{"formula": "As4 Ba3 Ca3 P2", "sg": "P-62m", "xc": "r2SCAN+rVV10", "shear modulus [GPa]": 20.9, "Young's modulus [GPa]": 54.3, "Poisson ratio": 0.30, "density [g/cm³]": 4.09, "hydrostatic bulk modulus [GPa]": 44.6, "universal anisotropy index": 0.01}